Computed values

Fe4Rh5Cu(101) surface [#123], 11.7 Å thick film | DFT-r2SCAN | E_surf 2.48 J/m2
Sr2As(100) surface [#139], 4.8 Å thick film | r2SCAN+D4 | E_surf 0.34 J/m2